Formula & Symmetry & Method & Result \\
\hline
AgCdVO4 & Pnma & Boltzmann equation in the hybrid HSE06 & share of the lattice thermal conductivity that is tunnelling between modes at 300 K by the Boltzmann equation in HSE06 37.00 %; ratio of the lattice thermal conductivity in HSE06 at 300 K in the best direction to that in the worst 1.3; lattice thermal conductivity in HSE06 at 300 K in the worst direction 1.01 W/(m K); mean width of the phonons, as a share of their frequency, in HSE06 at 300 K 7.5 %; mean lattice thermal conductivity at 300 K by the Boltzmann equation in HSE06 1.19 W/(m K) \\
tetragonal GeSiS₄ & I4̄, No. 82 & Boltzmann equation in the hybrid HSE06 & share of the lattice thermal conductivity that is tunnelling between modes at 300 K by the Boltzmann equation in HSE06 1.00 %; ratio of the best direction's lattice thermal conductivity to the worst's at 300 K by the Boltzmann equation in HSE06 1.26; lattice thermal conductivity in its worst direction at 300 K by the Boltzmann equation in HSE06 9.14 W/(m K); mean width of the phonons, as a share of their frequency, at 300 K by the Boltzmann equation in HSE06 0.70 %; mean lattice thermal conductivity at 300 K by the Boltzmann equation in HSE06 9.94 W/(m K); mean lattice thermal conductivity in HSE06 at 300 K in grains of 20 nm 3 W/(m K) \\
hexagonal ZrAl₃ZnN₅ & P6₃mc, No. 186 & Boltzmann equation in the hybrid HSE06 & share of the lattice thermal conductivity that is tunnelling between modes at 300 K by the Boltzmann equation in HSE06 0.85 %; ratio of the best direction's lattice thermal conductivity to the worst's at 300 K by the Boltzmann equation in HSE06 3.00; lattice thermal conductivity in its worst direction at 300 K by the Boltzmann equation in HSE06 13.18 W/(m K); mean width of the phonons, as a share of their frequency, at 300 K by the Boltzmann equation in HSE06 0.99 %; mean lattice thermal conductivity in HSE06 at 300 K 30.7 W/(m K) \\
tetragonal ZnCu₅O₈ & I4̄m2, No. 119 & Boltzmann equation in the hybrid HSE06 & share of the lattice thermal conductivity that is tunnelling between modes at 300 K by the Boltzmann equation in HSE06 3.97 %; mean width of the phonons, as a share of their frequency, in HSE06 at 300 K 1.5 % \\
orthorhombic CdMg₃O₄ & Pmn2₁, No. 31 & Boltzmann equation in the hybrid HSE06 & share of the lattice thermal conductivity that is tunnelling between modes at 300 K by the Boltzmann equation in HSE06 1.36 %; ratio of the best direction's lattice thermal conductivity to the worst's at 300 K by the Boltzmann equation in HSE06 1.26; lattice thermal conductivity in its worst direction at 300 K by the Boltzmann equation in HSE06 20.47 W/(m K); mean width of the phonons, as a share of their frequency, at 300 K by the Boltzmann equation in HSE06 0.71 %; mean lattice thermal conductivity in HSE06 at 300 K 22.7 W/(m K) \\
Y2HfO5 & Cmcm & Boltzmann equation in the hybrid HSE06 & share of the lattice thermal conductivity that is tunnelling between modes at 300 K by the Boltzmann equation in HSE06 3.08 %; ratio of the lattice thermal conductivity in HSE06 at 300 K in the best direction to that in the worst 1.6; lattice thermal conductivity in HSE06 at 300 K in the worst direction 8.10 W/(m K); mean width of the phonons, as a share of their frequency, in HSE06 at 300 K 1.6 %; mean lattice thermal conductivity at 300 K by the Boltzmann equation in HSE06 10.96 W/(m K) \\
tetragonal V₂BiGdO₈ & I4̄m2, No. 119 & Boltzmann equation in the hybrid HSE06 & share of the lattice thermal conductivity that is tunnelling between modes at 300 K by the Boltzmann equation in HSE06 14.86 %; mean width of the phonons, as a share of their frequency, in HSE06 at 300 K 3.8 % \\
monoclinic Nb₂MnMg₂O₈ & C2/c, No. 15 & Boltzmann equation in the hybrid HSE06 & share of the lattice thermal conductivity that is tunnelling between modes at 300 K by the Boltzmann equation in HSE06 15.00 %; mean width of the phonons, as a share of their frequency, at 300 K by the Boltzmann equation in HSE06 2.10 % \\